PBEsol on rescaled r2SCAN geometries run on Ir [Fm-3m], cleavage through a sheet of In on Ir sites in the (111) plane, 3.91 In per nm² or 1 per 4 primitive cells of the plane, neutral cell, cut between atomic planes 2.22 Å apart (remark: not checked against measurements) finished: change in the rigid work of separation per In atom (from the pure crystal's) = -0.95 eV, peak traction (in rigid separation, estimated at r2SCAN's peak opening) = 38.8 GPa, relative change in the peak traction (from the pure crystal's, estimated at r2SCAN's peak opening) = -13.3 %
r2SCAN+rVV10 on r2SCAN geometries run on Rh (elemental rhodium) [Fm3̄m], cleavage fracture on a (111) plane decorated with In_Rh substitutional defects, 1 In per 4 primitive in-plane unit cells (planar density 4.0 × 10¹⁴ cm⁻²), electrically neutral cell, fracture plane between layers initially 2.19 Å apart (remark: not checked against measurements; r2SCAN probably overstates the clean faces' magnetism) finished: change in the rigid work of separation per In atom (from the pure crystal's) = -0.86 eV, peak traction (in rigid separation, estimated at r2SCAN's peak opening) = 33.0 GPa, relative change in the peak traction (from the pure crystal's, estimated at r2SCAN's peak opening) = -10.9 %